First-principles data

formula	symmetry	case	functional	remark	substitution energy [eV]
Bi₂Ag₅O₆	P-31m	point defect Mn_Ag (3-fold site), 1 in 15	DFT-r2SCAN	-	-3.43
WTi₃Si₈	C222	point defect In_Si (next to 9 Si, 4 Ti and 1 W), 1 in 16	r2SCAN+D3(BJ)-ATM	-	1.71
Ga₃PSb₂	Pmm2	point defect As_Sb (site 3 of 3), 1 in 8	DFT (LDA)	doubtful: it includes the strain energy of another functional's geometry	-0.26
L12 Rh₃V	-	point defect Sb_Rh, 1 in 24	r2SCAN+SOC	-	0.24
Ba8Pd3Cu	R-3m	Li substituting for Pd, 1 in 6	SOGGA	doubtful: it includes the strain energy of another functional's geometry	1.69
perovskite CdCsF₃	-	point defect Hg_Cd, 1 in 7	MACE-MPA-0 (machine-learned potential)	-	2.30
Al₉WNbTa	Fmm2	point defect Si_Al (next to 8 Al, 2 Nb, 1 Ta and 1 W), 1 in 27	DFT-PBEsol	-	0.40
BeMgSi₂P₄	I-4	point defect Pb_Si (site 2 of 2), 1 in 10	DFT (LDA)	doubtful: it includes the strain energy of another functional's geometry	1.31
B-Ta2O5	C2/c	Sb substituting for Ta, 1 in 8	MS1	doubtful: it includes the strain energy of another functional's geometry	5.20
Hg₂AgBSe₄	I-4	point defect Ga_Hg (site 1 of 2), 1 in 8	N12	doubtful: it includes the strain energy of another functional's geometry	-0.53
Y3Zn4Al7	C2/m	Hg substituting for Zn (9-fold site), 1 in 12	optB88-vdW	doubtful: it includes the strain energy of another functional's geometry	0.35
ordered Hf₁.₅Zr₀.₅Co	Pmc2₁	point defect Rh_Co (next to 5 Hf and 2 Zr), 1 in 8	optB88-vdW	doubtful: it includes the strain energy of another functional's geometry	-0.79